Formula	Symmetry	Case	measured	Method	Remark	Result
Ti2Rh6H	Fm-3m	-	-	DFT-PBEsol	-	phonon-limited resistivity at 300 K along the best direction 9.43 μΩ cm; ratio of the highest to the lowest resistivity by direction 1.00; phonon-limited resistivity at 77 K by Ziman's formula 1.15 μΩ cm; rise of the phonon-limited resistivity with temperature at 300 K 0.380 % per K; Drude lifetime of the electrons at 300 K 16.0 fs; plasma energy in PBEsol 5.69 eV
La2ReO5	I4/m	-	-	DFT-HSE06	-	calculated least direct gap 2.18 eV; calculated band gap with spin-orbit coupling 2.02 eV; density 7.55 g/cm³; energy above competing phases -45 meV/atom
Ni7Sr9O21	R-3c	-	-	r2SCAN+U	-	calculated least direct gap 1.55 eV
NiTi2Zr	Cmcm	(100) surface, no spin	-	DFT-r2SCAN	-	work function 3.91 eV
Os3ScB4	Cmcm	-	-	Meep, on r2SCAN	-	wire-grid extinction ratio at 365 nm 61.3 dB; wire-grid transmittance at 365 nm 58 %
Pt3Ge2	Cmcm	(130) surface	-	DFT-r2SCAN	-	work function 5.00 eV
CuMgO2	Cmme	-	-	DFT-r2SCAN	-	shear modulus 90 GPa; Young's modulus 227 GPa
NbRbCl6	C2/c	-	-	AMSET (on r2SCAN's bands)	-	mobility of electrons in the photodiode 0.8 cm²/(V s); mobility of holes in the photodiode 0.4 cm²/(V s)
Sr3P2	I-42d	-	Sr3P2 (phase not stated): density = 2.68 g/cm³	DFT-r2SCAN	-	density 3.54 g/cm³; energy above competing phases -30 meV/atom; cohesive energy 3.69 eV/atom
Sc3GaO6	R-3	bands: hse06, direction: fastest, kelvin: 300, field: 300, length: 50, deformation: 0.5	-	ensemble Monte Carlo (on r2SCAN's valleys corrected by HSE06, with an input set by hand)	with an input chosen by hand, with couplings borrowed from higher states, still rising where the simulation ends	maximum drift velocity of electrons 0.47 10⁷ cm/s
ordered ZnSiAs0.5P1.5	C2	(001) surface	-	DFT-r2SCAN	-	surface energy 1.01 J/m²
Cu2BaO2	I4_1/amd	temperature: 300, mass of: O, mass: 64.0	-	Boltzmann equation in r2SCAN, with O's mass set to 64	-	mean lattice thermal conductivity at 300 K by the Boltzmann equation in r2SCAN, with one element's mass changed 2.32 W/(m K); lattice thermal conductivity in its best direction at 300 K by the Boltzmann equation in r2SCAN, with one element's mass changed 2.66 W/(m K); lattice thermal conductivity in its worst direction at 300 K by the Boltzmann equation in r2SCAN, with one element's mass changed 1.66 W/(m K); ratio of the best direction's lattice thermal conductivity to the worst's at 300 K by the Boltzmann equation in r2SCAN, with one element's mass changed 1.60; mean lattice thermal conductivity with one isotope of each element at 300 K by the Boltzmann equation in r2SCAN, with one element's mass changed 2.33 W/(m K); mean width of the phonons, as a share of their frequency, at 300 K by the Boltzmann equation in r2SCAN, with one element's mass changed 2.85 %
Cr2Nb2C3	R-3m	-	-	DFT-r2SCAN	-	bulk modulus 185 GPa
Pd3Se4	Fd-3m	-	-	DFT-r2SCAN	-	formation energy -0.33 eV per atom
SrMo2O12As2	P2_1/c	-	-	r2SCAN+rVV10	-	formation energy -2.01 eV per atom
GeTeS	P21/c	-	-	DFT-HSE06	-	calculated least direct gap 1.77 eV